Calculated properties

HISS predicts that Ti4Mo3Ir (space group Pmmm) has a calculated E_g of 0.00 eV.
DFT-LDA predicts that SnS2 (space group I4/mcm) (on the lattice of PbS2) has a calculated E_g of 0.00 eV. When SnS2 (P-3m1) is measured, the band gap is 2.2 eV (n-type).